First-principles data

1. SrAgIn2 [Cmcm], neutral In-on-Sr antisite, 32-atom cell, from the pure elements: r2SCAN+SOC (remark: doubtful: it includes the strain energy of another functional's geometry) formation energy 1.73 eV
2. PtNiCu2Al6 [P3m1], neutral Al vacancy (site 3 of 6), 30-atom cell, from the pure elements: r2SCAN formation energy 1.75 eV
3. Ba4CaSn3O12 [Im-3m], neutral Sn vacancy, 40-atom cell, from the pure elements: r2SCAN (remark: doubtful: it includes the strain energy of another functional's geometry) formation energy 13.00 eV
4. In4 Ir3 Rh1 [#139], neutral nitrogen at an interstitial site, 32-atom cell, from the pure elements: HSE06 (remark: doubtful: it includes the strain energy of another functional's geometry) formation energy 3.89 eV
5. Ca1 Mg5 Se6 [#12], neutral antisite calcium on the magnesium sublattice (site 2 of 3), 36-atom cell, from the pure elements: BEEF-vdW (remark: doubtful: it includes the strain energy of another functional's geometry) formation energy -1.36 eV
6. Bi1 Sb1 Te3, neutral antisite tellurium on the bismuth sublattice in a sheet, 20-atom cell, from the pure elements: r2SCAN formation energy 1.33 eV
7. Ir9 Pt1 W2 [#123], neutral antisite iridium on the platinum sublattice, 48-atom cell, from the pure elements: PBEsol formation energy 0.25 eV
8. Al2 C1 N2 Ti5 [#166], neutral carbon vacancy, 40-atom cell, from the pure elements: PET-OMat-S (machine-learned potential) formation energy 2.88 eV
9. Ag1 Cl2 Cs1 [#129], neutral silver vacancy, 32-atom cell, from the pure elements: PBEsol formation energy 0.56 eV
10. ordered Ta0.5Nb0.5O2 [#80], neutral oxygen vacancy (site 2 of 4), 24-atom cell, from the pure elements: r2SCAN+rVV10 formation energy 5.88 eV
11. chalcopyrite ZnGeSb2, neutral antimony vacancy, 32-atom cell, from the pure elements: HSE06 (remark: doubtful: it includes the strain energy of another functional's geometry) formation energy 1.98 eV
12. As1 Ga3 In1 P3 [#6], neutral antisite phosphorus on the indium sublattice, 32-atom cell, from the pure elements: MS1 (remark: doubtful: it includes the strain energy of another functional's geometry) formation energy 2.17 eV
13. Al1 Ga1 O3 [#8], neutral oxygen vacancy (site 1 of 9), 30-atom cell, from the pure elements: r2SCAN formation energy 5.22 eV
14. Ag1 Ca3 Mg2 [#12], neutral magnesium vacancy (next to 2 Ag, 8 Ca and 4 Mg), 36-atom cell, from the pure elements: HSE06 (remark: doubtful: it includes the strain energy of another functional's geometry) formation energy 0.65 eV
15. Ca1 Sn1 Zn1 [#216], neutral antisite calcium on the tin sublattice, 24-atom cell, from the pure elements: r2SCAN formation energy 2.73 eV
16. Al4 Nb2 Y1 [#139], neutral antisite yttrium on the aluminum sublattice, 28-atom cell, from the pure elements: HSE06 (remark: doubtful: it includes the strain energy of another functional's geometry) formation energy 2.80 eV
17. TaAu2Cu [P4/mmm], neutral Ta-on-Cu antisite, 32-atom cell, from the pure elements: HSE06 (remark: doubtful: it includes the strain energy of another functional's geometry) formation energy 1.39 eV
18. Ge1 Sb7 Ti4 [#6], neutral titanium vacancy (site 4 of 4), 24-atom cell, from the pure elements: r2SCAN formation energy 2.41 eV
19. ordered CdS0.75Se0.25 [#156], neutral cadmium vacancy (site 2 of 4), 32-atom cell, from the pure elements: r2SCAN+D4 (remark: doubtful: it includes the strain energy of another functional's geometry) formation energy 3.97 eV
20. Ag2 Cu1 [#123], neutral nitrogen at an interstitial site, 24-atom cell, Ag-rich: r2SCAN formation energy 1.79 eV
21. Mo5 Ta1 W1 [#107], neutral antisite molybdenum on the tantalum sublattice, 35-atom cell, from the pure elements: PBEsol formation energy 0.57 eV
22. As4 Ga6 In1 Sb3 [#1], neutral antisite antimony on the arsenic sublattice (site 1 of 4), 28-atom cell, from the pure elements: LDA (remark: doubtful: it includes the strain energy of another functional's geometry) formation energy 0.34 eV
23. Se6 Ti2 Zr1, neutral selenium vacancy (next to 1 Ti and 2 Zr) in a sheet, 27-atom cell, from the pure elements: PET-OMAD-S (machine-learned potential) formation energy 2.29 eV
24. As2 In8 P3 Sb3 [#8], neutral indium vacancy (site 8 of 8), 48-atom cell, from the pure elements: MACE-MPA-0 (machine-learned potential) formation energy 2.65 eV